DFT results

rev-vdW-DF2 predicts that the band of the Al-C stretch of CH3 bonded to Al (one mode per cell) at the reacting site before the step AlMe2* → AlMe* + Me* (earlier: AlMe3 monomer dissociates at its bond to Me) on bare amorphous-InGaZnO₄ surface (1.2 nm² surface cell) (remark: not checked against measurements; one small patch, and a learned potential made the glass) has an infrared band strength per cell for out-of-plane polarisation of 3.1 km/mol.